Simulation summary

## the first transition state in the aqueous cleavage of the Si-O bond of Si(OH)3-OHf(OH)3 (a cluster model of a silicate of Hf) by F⁻, 3 further explicit waters, etchant at 1 mol/L, associative path; at this point: Si-F forms
B3LYP-D4/C-PCM results
length of the Si–O bond to the leaving group: 1.692 Å
imaginary-mode frequency ν<sub>i</sub> (magnitude): 178 cm⁻¹
length of the partially formed Si-F bond: 2.222 Å
angle between the incoming and leaving groups at the reaction center: 78 deg

## AlN (10-10) surface, otherwise clean, reaction Cl* + H* → HCl(g) (recombinative desorption) at two bonded surface atoms (Al-Cl and N-H), in-plane supercell area 1.23 nm²
HSE06-D3(BJ)//r2SCAN+rVV10 results
remark: not checked against measurements
reaction energy including product desorption: 3.59 eV

## polar orthorhombic (Pca21) Hf<sub>0.5</sub>Zr<sub>0.5</sub>O<sub>2</sub> with Sc on 12.5% of the cation sites and compensating vacancies on 3.12% of the O sites, (001) film, -2% biaxial strain, one Hf<sub>14</sub>Zr<sub>14</sub>Sc<sub>4</sub>O<sub>62</sub> SQS
r2SCAN+rVV10 results
remark: the polar phase is strongly distorted
average Bader charge of Sc: 2.12 e
average Bader charge of Hf: 2.72 e
average Bader charge of Zr: 2.68 e
average Bader charge of O: -1.36 e

## Pd5SnSi [P4/mmm], r2SCAN structure
r2SCAN + Boltzmann transport with a constant mean free path results
remark: this method missed its lab check; the bands' parts of the mean Hall coefficient nearly cancel, so unequal scattering could change even its sign
low-field Hall coefficient R<sub>0</sub> for H ∥ a at T = 295 K: 3.92 ×10⁻¹⁰ m³/C
normal Hall coefficient at 295 K in a weak magnetic field parallel to c (negative for n-type conduction): 4.07 ×10⁻¹⁰ m³/C
ordinary Hall coefficient R<sub>0</sub> in the weak-field limit at 295 K, averaged over directions (negative for electron-like carriers): 3.97 ×10⁻¹⁰ m³/C

## gaseous IrH(PF3)3, name: hydridotris(trifluorophosphine)iridium
binary-encounter-Bethe (BEB) theory on Hartree-Fock orbitals with an ωB97M-V threshold results
remark: not checked against measurements; Hartree-Fock's electronic state may differ from DFT's
total electron-impact ionization cross section at 10 eV: 0.152 Å²
total electron-impact ionization cross section at 12 eV: 0.550 Å²
total electron-impact ionization cross section at 15 eV: 1.79 Å²
total electron-impact ionization cross section at 20 eV: 4.03 Å²
total electron-impact ionization cross section at 30 eV: 9.89 Å²
total electron-impact ionization cross section at 50 eV: 16.5 Å²

## wurtzite Al<sub>0.67</sub>Sc<sub>0.33</sub>N with 8.33% Y on the cation sublattice, (0001) film, -3% biaxial strain, one Al<sub>28</sub>Sc<sub>16</sub>Y<sub>4</sub>N<sub>48</sub> SQS
r2SCAN+rVV10 results
remark: the same calculation in HSE06 missed its lab check
calculated band gap E<sub>g</sub> (counting any defect levels): 3.5 eV

## the aqueous cleavage of the Si-C bond of Si(OH)3-CH2SiH3 (a cluster model of SiC or SiCO) by HF2⁻, 1 further explicit water, etchant at 1 mol/L, associative path
r2SCAN-D4/SMD//B3LYP-D4 results
remark: this method missed its lab check; with so few waters the separated reactants lie too high, so the etchant seems too reactive
free energy of the pre-reaction complex with respect to the isolated reactants at 25 °C: -0.6 kJ mol⁻¹
Gibbs energy of activation Δ‡G for TS1 measured from the isolated reactants (formation of the Si-F bond, 25 °C): 51.5 kJ mol⁻¹
Gibbs free energy change for forming the intermediate adduct from the separated reactants at 25 °C: 42.6 kJ mol⁻¹
ΔG of TS2 vs. separated reactants (Si–C cleavage + H transfer, 25 °C): 122.3 kJ mol⁻¹
product-complex free energy at 25 °C, referenced to the free reactants: -82.5 kJ mol⁻¹

## electron-induced dipolar dissociation of gaseous HNCO into O⁻ and HNC⁺, parent molecule: isocyanic acid
CCSD(T)//ωB97X-D3(BJ) results
remark: not checked against measurements
thermochemical threshold at 0 K: 16.28 eV